* amorphous In-Zn-O with In:Zn = 5:1, In atom (bonded to 5 O; 3.68 Å from the defect) at interstitial H (charge +1; as a hydroxyl; nearest metals Zn at 2.4 Å, In at 2.6 Å, In at 2.7 Å, In at 2.8 Å and Zn at 2.8 Å): HSE06 on r²SCAN geometries (remark: such values missed their lab check, which had only other elements; a learned potential made the glass) ¹¹⁵In quadrupole coupling C_Q (eQV_zz/h) 223 MHz
* amorphous In-Zn-O with In:Zn = 2:1, In atom (bonded to 5 O; 2.68 Å from the defect) at an O vacancy holding one H (charge +1; as H on metal; the missing O was bonded to 3 In and 1 Zn; nearest metals In at 2.0 Å, Zn at 2.2 Å, In at 2.2 Å, In at 2.7 Å and Zn at 3.3 Å): LAK on r²SCAN geometries (remark: such values missed their lab check, which had only other elements; a learned potential made the glass) ¹¹⁵In quadrupole coupling C_Q (eQV_zz/h) 135 MHz
* amorphous In-Ga-Zn oxide (In:Ga:Zn = 10:1:1), In atom (with a share of the trapped electrons; neighbours O at 2.11, 2.15, 2.15 and 2.17 Å; nearest metal In at 2.99 Å; 1.99 Å from the defect) at an O vacancy holding one H (charge -1; as H on metal; the missing O was bonded to 4 In; nearest metals In at 2.0 Å, In at 2.0 Å, In at 2.5 Å, In at 2.5 Å and Zn at 3.4 Å): HSE06 on r²SCAN geometries (remark: such values missed their lab check, which had only other elements; a learned potential made the glass; it may ionize in a larger cell; metals trap two of the electrons, and in HSE06 such forms are almost never as stable as charge +1) ¹¹⁵In quadrupole coupling C_Q (eQV_zz/h) -189 MHz, quadrupole asymmetry parameter η 0.78
* a-InGaZnO (In:Ga:Zn = 1:3:2), In atom (bonded to 5 O at 2.03 to 2.47 Å), defect-free quenched configuration #6: r2SCAN meta-GGA (remark: such values missed their lab check, which had only other elements; a learned potential made the glass) ¹¹⁵In quadrupole coupling C_Q (eQV_zz/h) -380 MHz, quadrupole asymmetry parameter η 0.54